Simulation summary

compound	space group	functional	formation energy [eV/atom]	experiment
beta-MgPd3	Pm-3m	r²SCAN	-0.47	-
CsIr2Pt2Ga4	P4/mmm	r2SCAN+rVV10	-0.33	-
rhombohedral tin(II) iodide	R-3m	rev-vdW-DF2	-0.52	SnI2 (C2/m): formation enthalpy = -143.5 kJ/mol (298 K)
tetragonal ZrCuSiAs	P4/nmm	r²SCAN	-0.68	-
rhombohedral Zn2InNbO6	R3	r2SCAN+rVV10	-2.16	-
rhombohedral HgCd2Br4Cl2	R-3m	r2SCAN+rVV10	-0.99	-
hexagonal LaZn3P3	P63/mmc	r2SCAN+rVV10	-0.74	-
orthorhombic YOs2B2	Fddd	GGA-PBEsol	-0.44	-